Sr3In(BO3)3 (space group R-3), electrons; r²SCAN + spin-orbit coupling; thermoelectric power (TEP) at 300 K with doping of 1e+18 per cubic centimetre: -428 uV/K; thermoelectric power (TEP) at 300 K with doping of 1e+19 per cubic centimetre: -235 uV/K; thermoelectric power (TEP) at 300 K with doping of 1e+20 per cubic centimetre: -81 uV/K; thermoelectric power (TEP) at 300 K with doping of 1e+21 per cubic centimetre: -17 uV/K
ScGa(BO3)2 (space group R-3, #148), for T = 300 K; r2SCAN; lattice thermal conductivity κL: 14 W m⁻¹ K⁻¹; kL (no isotope scattering): 15 W m⁻¹ K⁻¹; κL at 100 nm grain size: 9.3 W m⁻¹ K⁻¹; phonon thermal diffusivity Dph: 5.2 mm²/s; CV per unit volume: 2.75 MJ/(m³ K); heat-capacity-weighted anharmonic linewidth-to-frequency ratio in percent: 1.1
calcium magnesium tungsten nitride (CaMg2WN4) (space group Pmn21, #31); r2SCAN; closest W–N contact distance: 1.86 Å; closest Mg–N contact distance: 2.08 Å; closest Ca–N contact distance: 2.33 Å
Ba3Si4P6 (space group P21/m, #11); r²SCAN + spin-orbit coupling (remark: The undoped crystal's own electrons and holes change the coefficient by 10 μV/K or more up to 10¹⁹ per cm³ at 900 K, and the second set's often at heavier doping and lower temperature too. Those values hang on the gap, and on giving electrons and holes the same relaxation time. r2SCAN usually makes a gap too narrow. HSE06 gives these bands a gap of 1.08 eV); undoped electrical conductivity over relaxation time at 600 K: 0.0053 ×10¹⁸ per Ω m s; undoped electrical conductivity over relaxation time at 900 K: 0.095 ×10¹⁸ per Ω m s